DFT results

Crystal & Symmetry & Case & Theory & Median mean free path of heat-carrying phonons [nm] & v$_{median}$ of heat-carrying phonons [km s⁻¹] & Median relaxation time τ of the heat carriers [ps] \\
\hline
PbCl2-type ThS2 & Pnma & at 600 K & DFT (r2SCAN) & 8.3 & 2.0 & 4.2 \\
CaAl2S4 & Pnma & at 600 K & DFT (r2SCAN) & 15 & 3.2 & 4.5 \\
LiGaGeO4 & R-3 & at 300 K & DFT (r2SCAN) & 81 & 2.8 & 25 \\
TaLi$_4$N$_3$ & Ibca & at 600 K & DFT (r2SCAN) & 20 & 3.3 & 5.7 \\
Hf$_4$Ca$_4$O$_{11}$ & Pm & at 300 K & DFT (r2SCAN) & 35 & 3.0 & 9.8 \\
hexagonal barium bromide & P$\bar{6}$2m & at 300 K & r2SCAN+rVV10 & 4.4 & 1.5 & 2.6 \\
RhCuO$_2$ & P6$_3$/mmc & at 300 K & DFT (r2SCAN) & 130 & 3.4 & 39 \\
AlScZn$_3$O$_6$ & R3m & at 600 K & DFT (r2SCAN) & 25 & 3.2 & 8.2 \\
popovite (Cu$_5$O$_{10}$As$_2$) & - & at 300 K & DFT (r2SCAN) & 15 & 2.5 & 4.2 \\
Y$_3$Ba$_2$Si$_2$O$_8$F$_5$ & Pba2 & at 600 K & DFT (r2SCAN) & 10 & 2.4 & 4.2 \\
HfCs$_2$Ge$_3$O$_9$ & P6$_3$/m & at 300 K & DFT (r2SCAN) & 16 & 2.2 & 7.1 \\
ordered CuIn$_{0.5}$Ga$_{0.5}$Se$_2$ & I$\bar{4}$ & at 300 K & DFT (r2SCAN) & 260 & 2.2 & 110 \\
GdKS$_2$ & R$\bar{3}$m & at 600 K & r2SCAN+rVV10 & 11 & 2.3 & 5.2 \\
Y$_4$N$_2$S$_3$ & C2/m & at 600 K & DFT (r2SCAN) & 26 & 3.0 & 8.1 \\
SrAlO$_4$B & Pccn & at 600 K & DFT (r2SCAN) & 1.7 & 2.2 & 0.76 \\
GaRhO3 & R-3 & at 600 K & DFT (r2SCAN) & 35 & 3.9 & 7.9 \\